According to r2SCAN meta-GGA, ordered Zr0.5Ti0.5N (R-3m, #166) has a N_4d(EF) of Zr in states/(eV·Zr atom) of 0.42, a N_3d(EF) of Ti in states/(eV·Ti atom) of 0.88 and a N_2p(EF) of N in states/(eV·N atom) of 0.11. At the r2SCAN+U level, SrNi2P2O8 (R-3, #148) shows a magnitude of the Ni quadrupole coupling constant of 0.707 MHz, a max. NQR freq. (Ni) of 0.353 MHz, a main component Vzz of the EFG tensor at P of -3.15 ×10²¹ V/m² and a P quadrupolar asymmetry parameter ηQ of 0.00.